At the r²SCAN+D3(BJ) level, trigonal ReVS3Te (space group P3m1) shows a formation energy of -0.57 eV/atom.

According to PBEsol, monoclinic Mg2VTaN4 (space group P2/m) has a formation energy of -1.16 eV/atom.

According to r2SCAN, VZn2Al (space group P4/mmm) has a formation energy of -0.19 eV/atom.

At the r2SCAN level, hexagonal Ti5Nb (space group P-62m) shows a formation energy of 0.06 eV/atom.

At the HSE06 level, triclinic Cd8S2Te3Se3 (space group P1) shows a formation energy of -0.70 eV/atom.

In experiments on CaO2 (CaC2 type, I4/mmm), the formation enthalpy is -157.5 kcal/mol (298 K). According to RPA@r²SCAN, orthorhombic calcium dioxide (space group Cmcm) has a formation energy of -2.14 eV/atom.

According to PBEsol, tetragonal Cs2Ca2AsP (space group P4mm) has a formation energy of -0.85 eV/atom.

At the PBEsol level, trigonal Zr6CN5 (space group P-31m) shows a formation energy of -1.70 eV/atom.